Crystal & Space group & Case & Method & Remark & Lowest zone-centre optic mode frequency (negative when imaginary) [cm-1] \\
\hline
CdZn$_{2}$SeTe$_{2}$ & I$\bar{4}$m2, No. 119 & - & r2SCAN meta-GGA & - & 40.19 \\
SrMgC2O6 & R-3 & - & r2SCAN meta-GGA & - & 89.79 \\
Sn$_{7}$Se$_{2}$Te$_{5}$ & C2/m, No. 12 & +4.5% shear deformation between [100] and [010] & r2SCAN meta-GGA & doubtful: differences from other cells or methods may come from unequal k-meshes, smearings or other settings & -64.51 \\
L12 Pt$_{3}$In & - & [111] axis strained uniaxially by +2.25% & r2SCAN meta-GGA & - & 91.55 \\
Zr$_{6}$Ta$_{3}$Ir$_{2}$Rh & Cmmm, No. 65 & +0.75% (100) biaxial strain & r2SCAN meta-GGA & - & -27.15 \\
Li$_{3}$YSc$_{2}$S$_{3}$Te$_{3}$ & P31m, No. 157 & +0.8% (10$\bar{1}$0) biaxial strain & HSE06 hybrid DFT & - & 67.61 \\
iron monoboride (FeB) & Cmcm, No. 63 & - & DFT (PBEsol) & - & 232.9 \\
K$_{5}$H$_{4}$Cl & Immm, No. 71 & lattice fixed to that of Rb$_{5}$H$_{4}$Cl & SevenNet-0 (machine-learned potential) & - & -25.61 \\
V5Ge & Cmmm & at 5 GPa & MACE-MPA-0 (machine-learned potential) & - & 125.7 \\
AgNCO & P21/m & -3% uniaxial strain along [100] & HSE06+D3 & - & 40.59 \\
NbMnTe4 & P2/m & on the lattice of IrMnTe4 & r2SCAN+rVV10 & - & 63.15 \\
K2CoF2Br2 & C2/m & +2% biaxial strain in the (001) plane, other dimensions held & HSE06 hybrid DFT & - & 55.50 \\